Crystal  Case  Theory  Remark  Result
4H-SiC  interstitial hydrogen atom paired with a carbon-on-silicon antisite, Si_h site, net magnetic moment 0 μB at q = +1 and 1 μB at q = 0, not the lowest-energy form but a metastable one at q = +1  HSE06 + one-dimensional multiphonon theory  other routes probably dominate; such values missed their lab check badly, and real capture can be far faster  σ_n (direct multiphonon, 300 K, q = +1) 8e-21 cm²; σ_n (direct multiphonon, 150 K, q = +1) 1.1e-20 cm²; σ_n (direct multiphonon, 450 K, q = +1) 1.1e-20 cm²; electron trapping coefficient at 300 K via direct multiphonon emission, trap charge state +1 prior to capture 1.6e-13 cm³/s; apparent activation energy for thermally activated electron capture, from σ_n(T) near 300 K, capture at charge +1 0.01 eV; direct non-radiative multiphonon capture cross-section for holes at 300 K, defect initially in charge state 0 6.4e-21 cm²
amorphous oxide with a metal composition of In:Ga:Zn = 1:3:2  O atom (bonded to 2 Ga and 1 Zn; to 1 Ga and 2 Zn without the defect; 2.02 Å from the defect) at an O vacancy (charge 0; the missing O was bonded to 3 Ga; nearest metals Ga at 1.4 Å, Ga at 1.7 Å, Ga at 1.9 Å, Zn at 3.5 Å and Zn at 3.5 Å)  HSE06 on r2SCAN geometries  such values missed their lab check; a learned potential made the glass  ¹⁷O quadrupole coupling C_Q (eQV_zz/h) 6.20 MHz
amorphous oxide with a metal composition of In:Ga:Zn = 1:4:1  O atom (neighbours Ga at 1.83 Å (which has 4 O), Ga at 1.87 Å (5 O), Ga at 2.01 Å (6 O)), quenched structure 2, no defects  LAK ΔSCF on r2SCAN geometries  not checked against measurements; a learned potential made the glass  O 1s binding energy relative to the average for oxygen in the defect-free film -0.17 eV
a shorted capacitor of wurtzite GaN (0001) between Ta(110) electrodes  8 cation planes thick, bcc Ta strained to fit the film, single domain  RPBE on r2SCAN+rVV10 geometries  the same calculation in HSE06 missed its lab check; an interface reacted; carriers spilled into the film in r2SCAN+rVV10, so barriers and fields reflect a pinned band edge, not the interface; in GaN, electron barriers came out too high and hole barriers too low  Φ_n (P pointing away from the interface) -0.52 eV; E_C − E_F at the interface that the polarisation points towards 0.81 eV; Schottky barrier for holes Φ_Bp (P away from the contact) 2.50 eV; p-type SBH (polarization into the interface) 1.17 eV